α-cristobalite SiO2(101) with 4.9 single silanols per nm², C atom (in C12H21O5Ti; bonded to O and 3 C; one of 2 alike) of the adsorbed product of the step O-Ti(C5Me5)(OMe)2* + O3 → O-Ti(OMe)2(C5Me5O3)* (earlier: Ti(C5Me5)(OMe)3 binds at O-H and loses OMe as MeOH), coverage 0.61 per nm² / r2SCAN on r2SCAN+rVV10 geometries (remark: the product may have lower forms) / Bader charge of C (ground state): 0.42 e / Bader charge of C (with the core hole, counting its charge): -0.55 e / adsorbate's gain of Bader electrons with the core hole (which overstates the charge transfer): 0.09 / range of the initial-state C 1s shifts over the like atoms (highest less lowest): 0.10 eV
pristine monoclinic HfO2(001), C atom (bonded to 2 H, C and Zn) of intact adsorbed ZnEt2, 0.95 nm⁻² coverage / r2SCAN on r2SCAN+rVV10 geometries (remark: the surface is metastable, as it has a lower form) / Bader charge of C (ground state): -0.36 e / Bader charge of C (with the core hole, counting its charge): -1.18 e / adsorbate's gain of Bader electrons with the core hole (which overstates the charge transfer): 0.20
hydroxylated monoclinic ZrO2(-111) surface (4.5 bridging OH/nm²), C atom (in C4H13N2Si; bonded to 3 H and N; one of 4 alike) of the adsorbed product of the step O-H* + SiH(NMe2)3 → O-SiH(NMe2)2* + HNMe2, 0.75 nm⁻² coverage / r2SCAN on r2SCAN+rVV10 geometries (remark: the product may have lower forms) / Bader charge of C (ground state): 0.37 e / Bader charge of C (with the core hole, counting its charge): -0.74 e / adsorbate's gain of Bader electrons with the core hole (which overstates the charge transfer): 0.09 / range of the initial-state C 1s shifts over the like atoms (highest less lowest): 0.26 eV
clean (0001)-oriented α-Al2O3 surface, C atom (bonded to 2 H, N and C; 3.3 Å above the adsorbate-free surface's top heavy atom; one of 2 alike) of intact adsorbed Ta(NtBu)(NEt2)3, 0.73 nm⁻² coverage / r2SCAN on r2SCAN+rVV10 geometries (remark: partly dissociated, with a bond stretched by over 18%) / Bader charge of C (ground state): 0.32 e / Bader charge of C (with the core hole, counting its charge): -0.78 e / adsorbate's gain of Bader electrons with the core hole (which overstates the charge transfer): 0.12